1. Zn2SnGeN4 [Pc]: HSE06 formation energy -0.11 eV/atom
2. CoSn-type NiIn: r²SCAN shear modulus 59 GPa, Young's modulus 151 GPa
3. Ba3Ga4O9 [P-1]: r2SCAN0 volume 16.5 Å³/atom
4. HoAu3Al7 [R-3c], (10-10) surface plane: PBEsol surface energy 1.50 J/m2